First-principles data

DFT-PBE run on BaPb3 in R-3m, no. 166, +1.5% [0001]/[11-20] shear strain finished: electronic density of states near the Fermi level (within about 0.4 eV) = 0.538 states/eV per atom, strain energy per atom = 0.413 meV per atom, τ = 0.253 GPa
DFT-r2SCAN run on Sr2Cu3InO7 in Pmmm, no. 47, under 4 GPa pressure finished: electronic density of states near the Fermi level (within about 0.4 eV) = 0.202 states/eV per atom
DFT-PBE run on GaY2As3 in Cmcm, no. 63, under 6 GPa pressure finished: electronic density of states near the Fermi level (within about 0.4 eV) = 0.205 states/eV per atom
WC run on Fe5CoB6 in Amm2, no. 38, +1.2% biaxial strain parallel to (100) finished: electronic density of states near the Fermi level (within about 0.4 eV) = 0.720 states/eV per atom, spin polarisation in the vicinity of the Fermi level = -41.01 %, highest spin magnetic moment among all atomic sites = 1.591 Bohr magnetons
DFT-r2SCAN run on skutterudite LaOs4Sb12 (remark: doubtful) finished: electronic density of states near the Fermi level (within about 0.4 eV) = 0.314 states/eV per atom
DFT-r2SCAN run on CaTi4O8 in R-3m, no. 166 finished: electronic density of states near the Fermi level (within about 0.4 eV) = 0.456 states/eV per atom
DFT-r2SCAN run on delta-molybdenum mononitride in P63mc, no. 186, -1% biaxial strain parallel to (0001) finished: electronic density of states near the Fermi level (within about 0.4 eV) = 0.392 states/eV per atom
LAK run on Hf4CN in P2/c, no. 13 finished: electronic density of states near the Fermi level (within about 0.4 eV) = 0.371 states/eV per atom
PBE+D3(BJ) run on As8Te9 in R-3m, no. 166 finished: electronic density of states near the Fermi level (within about 0.4 eV) = 0.185 states/eV per atom
DFT-PBEsol run on CoNi3Si8 in Pmmm, no. 47, -1.5% biaxial strain parallel to (001) finished: electronic density of states near the Fermi level (within about 0.4 eV) = 0.185 states/eV per atom, strain energy per atom = 6.174 meV per atom, average in-plane stress (tensile positive) = -5.317 GPa
DFT-PBEsol run on MnFePtCo in Pmmm, no. 47, -0.5% biaxial strain parallel to (100) finished: electronic density of states near the Fermi level (within about 0.4 eV) = 1.165 states/eV per atom, highest spin magnetic moment among all atomic sites = 2.673 Bohr magnetons
vdW-DF-cx run on AuZn in Pm-3m, no. 221, lattice fixed to that of MnZn finished: electronic density of states near the Fermi level (within about 0.4 eV) = 0.202 states/eV per atom
LDA (VWN) run on MgZn2-type ZrRu2, under 4.5 GPa pressure finished: electronic density of states near the Fermi level (within about 0.4 eV) = 1.028 states/eV per atom
DFT (LDA) run on Ti2TaMoSe8 in Pmm2, +2.4% biaxial strain in the (010) plane finished: electronic density of states near the Fermi level (within about 0.4 eV) = 0.570 states/eV per atom, strain energy per atom = 14.09 meV per atom, average in-plane stress (tensile positive) = 4.487 GPa
DFT-r2SCAN run on tetragonal pentamolybdenum trisilicide, +4.5% biaxial strain parallel to (110) finished: electronic density of states near the Fermi level (within about 0.4 eV) = 0.661 states/eV per atom
DFT-r2SCAN run on Fe2NiB3 in Cmcm, no. 63 finished: electronic density of states near the Fermi level (within about 0.4 eV) = 0.465 states/eV per atom, spin polarisation in the vicinity of the Fermi level = -23.12 %, highest spin magnetic moment among all atomic sites = 1.401 Bohr magnetons